Crystal, Symmetry, Case, Method, Remark, Result
O4Os, I-42m, P = 6 GPa, r2SCAN+D3(BJ), -, lowest Γ-point phonon frequency excluding acoustic modes (imaginary reported as negative) 179.1 cm⁻¹
GaSSeTl, C2/m, +3% strain applied along the [100] axis, rVV10, -, total energy per atom referenced to zero strain 2.588 meV per atom; axial stress under uniaxial loading (tensile positive) 1.083 GPa
F3H5Sr4, P-43m, -, hybrid DFT (HSE06), doubtful: it includes the strain energy of another functional's geometry, alloy formation enthalpy from the Fm-3m parent compounds SrF2 and SrH2 4.006 meV per atom
Ta3NbV4Al4, Pmm2, -, DFT (LDA), -, DOS within ~0.4 eV of EF 0.863 states/eV per atom